{"compound": "monoclinic Ti3SiO8", "space_group": "Cm", "system": "Hf(Ti) (5-fold site), 1/9 substitution", "method": "r2SCAN+D3(BJ)-ATM", "computed largest eigenvalue gap in the neighborhood of the Fermi level [eV]": 3.271, "computed highest occupied to lowest unoccupied eigenvalue gap [eV]": 3.271}
{"compound": "trigonal BaRu2O6(11-20) surface", "space_group": "P-31m", "system": "film 5.3 angstroms in thickness", "method": "r2SCAN", "surface energy per unit area [J m-2]": 0.56}